Calculated properties

PET-MAD-S 1.6 (machine-learned potential) run on CsLiZrF6 (P312), -1.5% biaxial strain in the (0001) plane finished: energy relative to the unstrained cell = 1.357 meV/atom, mean in-plane stress, positive in tension = -0.776 GPa
r²SCAN run on Y2C3N6 (C2/m), +1.2% biaxial strain in the (001) plane finished: energy relative to the unstrained cell = 1.605 meV/atom, mean in-plane stress, positive in tension = 1.999 GPa
rVV10 run on XeC2O4F2 (C2/m), -3% biaxial strain in the (100) plane finished: energy relative to the unstrained cell = 1.431 meV/atom, mean in-plane stress, positive in tension = -0.446 GPa
PET-OMAD-S (machine-learned potential) run on Y2Pd3ZnSi4 (P-4m2), +2% biaxial strain in the (001) plane finished: energy relative to the unstrained cell = 3.572 meV/atom, mean in-plane stress, positive in tension = 1.715 GPa
MACE-MPA-0 (machine-learned potential) run on WGe2 (I4/mmm), -1.2% biaxial strain in the (110) plane finished: energy relative to the unstrained cell = 6.545 meV/atom, mean in-plane stress, positive in tension = -5.852 GPa
EAM (force field) run on Co2Pd2Cu3 (Imm2), +1% uniaxial strain along [100] finished: energy relative to the unstrained cell = 0.409 meV/atom, uniaxial stress, positive in tension = 1.014 GPa
PET-OMAD-S (machine-learned potential) run on γ-Li3PO4, +1% biaxial strain in the (010) plane finished: energy relative to the unstrained cell = 0.661 meV/atom, mean in-plane stress, positive in tension = 1.080 GPa
PET-OMat-S (machine-learned potential) run on ZrGeO4 (I41/a), -1% biaxial strain in the (001) plane finished: energy relative to the unstrained cell = 2.960 meV/atom, mean in-plane stress, positive in tension = -4.449 GPa